Within CCSD(T)//ωB97X-D3(BJ), the dissociation of AlCl(NH3) into Al(NH3) and Cl in the gas phase (remark: not checked against measurements; a structure keeps a stray imaginary mode) is found to have a BDE at 0 K of 5.12 eV. cleavage of the MoHF<sub>2</sub>–H bond in gas-phase MoH<sub>2</sub>F<sub>2</sub> was studied in r²SCAN-D4//ωB97X-D3(BJ) (remark: not checked against measurements; a ground state's spin is unsure), where its BDE at 0 K equals 2.65 eV. the gas-phase dissociation GaMe2(NEt2) → GaMe2 + NEt2 was studied in B2GP-PLYP-D3(BJ)//ωB97X-D3(BJ) (remark: not checked against measurements), where its BDE at 0 K equals 3.47 eV. the gas-phase dissociation ZnHI → ZnH + I was studied in ωB97M-V//ωB97X-D3(BJ) (remark: not checked against measurements), where its BDE at 0 K equals 3.36 eV. the gas-phase dissociation Zr(NEtMe)2 → Zr(NEtMe) + NEtMe was studied in PBE0-D3(BJ)//ωB97X-D3(BJ) (remark: not checked against measurements; a ground state's spin is unsure), where its BDE at 0 K equals 3.88 eV. Within B2GP-PLYP-D3(BJ)//ωB97X-D3(BJ), the gas-phase dissociation Sn(tBu)(NMe2)3 → Sn(tBu)(NMe2)2 + NMe2 (remark: not checked against measurements) is found to have a BDE at 0 K of 2.49 eV. Within r²SCAN-D4//ωB97X-D3(BJ), the gas-phase dissociation SbH2(tBu) → SbH2 + tBu (remark: not checked against measurements) is found to have a BDE at 0 K of 1.77 eV. cleavage of the SiH<sub>2</sub>(CF<sub>3</sub>)–H bond in gas-phase SiH<sub>3</sub>(CF<sub>3</sub>) was studied in PBE0-D3(BJ)//ωB97X-D3(BJ) (remark: not checked against measurements), where its BDE at 0 K equals 3.75 eV. the gas-phase dissociation SiCl3(NCO) → SiCl2(NCO) + Cl was studied in ωB97M-V//ωB97X-D3(BJ) (remark: not checked against measurements), where its BDE at 0 K equals 4.83 eV. the unimolecular gas-phase decomposition of W(NH<sub>2</sub>) to W + NH<sub>2</sub> was studied in ωB97M-V//ωB97X-D3(BJ) (remark: not checked against measurements; includes a large, rough spin-orbit shift; a ground state's spin is unsure), where its BDE at 0 K equals 3.97 eV. Within r²SCAN-D4//ωB97X-D3(BJ), the gas-phase dissociation ScCl2(OEt) → ScCl(OEt) + Cl (remark: not checked against measurements) is found to have a BDE at 0 K of 5.29 eV. the gas-phase dissociation (CF3CO)2O → CF3C(O)OCO + CF3 (parent molecule: trifluoroacetic anhydride) was studied in ωB97M-V//ωB97X-D3(BJ) (remark: not checked against measurements), where its BDE at 0 K equals 3.84 eV. the gas-phase dissociation AsH2(NHMe) → AsH2 + NHMe was studied in r²SCAN-D4//ωB97X-D3(BJ) (remark: not checked against measurements), where its BDE at 0 K equals 2.28 eV. cleavage of the SI–I bond in gas-phase SI<sub>2</sub> was studied in r²SCAN-D4//ωB97X-D3(BJ) (remark: not checked against measurements), where its BDE at 0 K equals 1.54 eV. Within r²SCAN-D4//ωB97X-D3(BJ), the dissociation of gaseous FeF(CO)<sub>2</sub> into FeF(CO) and CO (remark: not checked against measurements; a ground state's spin is unsure) is found to have a BDE at 0 K of 1.04 eV. Within B2GP-PLYP-D3(BJ)//ωB97X-D3(BJ), cleavage of the Mn(OH)<sub>2</sub>–O bond in gas-phase MnO(OH)<sub>2</sub> (remark: not checked against measurements; the double hybrid and the other functionals disagree; spin-contaminated) is found to have a BDE at 0 K of 2.18 eV. the gas-phase dissociation GaMe3(PMe3) → GaMe2(PMe3) + CH3 was studied in ωB97M-V//ωB97X-D3(BJ) (remark: not checked against measurements), where its BDE at 0 K equals 3.27 eV. the gas-phase dissociation PMe2(OtBu) → PMe(OtBu) + CH3 was studied in ωB97M-V//ωB97X-D3(BJ) (remark: not checked against measurements), where its BDE at 0 K equals 3.07 eV. Within B2GP-PLYP-D3(BJ)//ωB97X-D3(BJ), the gas-phase dissociation SiMe3(iBu) → SiMe2(iBu) + CH3 (remark: not checked against measurements) is found to have a BDE at 0 K of 3.81 eV. the gas-phase dissociation HfI(NMe2) → HfI + NMe2 was studied in B2GP-PLYP-D3(BJ)//ωB97X-D3(BJ) (remark: not checked against measurements; spin-contaminated), where its BDE at 0 K equals 4.31 eV. Within CCSD(T)//ωB97X-D3(BJ), the gas-phase dissociation AlMeI2 → AlI2 + CH3 (remark: not checked against measurements) is found to have a BDE at 0 K of 3.41 eV. the gas-phase dissociation Zn(CH2tBu)Cl → ZnCl + CH2tBu was studied in ωB97M-V//ωB97X-D3(BJ) (remark: not checked against measurements), where its BDE at 0 K equals 3.12 eV. Within r²SCAN-D4//ωB97X-D3(BJ), cleavage of the SnHBr–H bond in gas-phase SnH<sub>2</sub>Br (remark: not checked against measurements) is found to have a BDE at 0 K of 1.69 eV. cleavage of the NbF<sub>4</sub>–F bond in gas-phase NbF<sub>5</sub> was studied in CCSD(T)//ωB97X-D3(BJ) (remark: not checked against measurements), where its BDE at 0 K equals 5.32 eV. the gas-phase dissociation TiCpH2 → TiH2 + Cp was studied in PBE0-D3(BJ)//ωB97X-D3(BJ) (remark: not checked against measurements), where its BDE at 0 K equals 4.03 eV. Within CCSD(T)//ωB97X-D3(BJ), the dissociation of gaseous Pt(CO)<sub>2</sub>(NH<sub>3</sub>) into Pt(CO)(NH<sub>3</sub>) and CO (remark: not checked against measurements) is found to have a BDE at 0 K of 0.45 eV. the gas-phase dissociation Ni(CO)(CNMe) → Ni(CO) + CNMe (CNMe: methyl isocyanide) was studied in CCSD(T)//ωB97X-D3(BJ) (remark: not checked against measurements; some of this molecule's thresholds have a large triples correction), where its BDE at 0 K equals 2.15 eV. Within ωB97M-V//ωB97X-D3(BJ), the gas-phase dissociation Mo(C4H6)(CO)4 → Mo(C4H6)(CO)3 + CO (ligand: butadiene) (remark: not checked against measurements) is found to have a BDE at 0 K of 1.26 eV. Within B2GP-PLYP-D3(BJ)//ωB97X-D3(BJ), the gas-phase dissociation ZnMe2(thf) → ZnMe(thf) + CH3 (thf: tetrahydrofuran) (remark: not checked against measurements) is found to have a BDE at 0 K of 3.13 eV. the gas-phase dissociation Nb(NH2)5 → Nb(NH2)4 + NH2 was studied in B2GP-PLYP-D3(BJ)//ωB97X-D3(BJ) (remark: not checked against measurements), where its BDE at 0 K equals 2.84 eV. Within r²SCAN-D4//ωB97X-D3(BJ), the gas-phase diatomic PdO dissociating to Pd + O (remark: not checked against measurements) is found to have a BDE at 0 K of 2.96 eV. Within PBE0-D3(BJ)//ωB97X-D3(BJ), the gas-phase dissociation AlH2 → AlH + H (remark: not checked against measurements) is found to have a BDE at 0 K of 2.10 eV.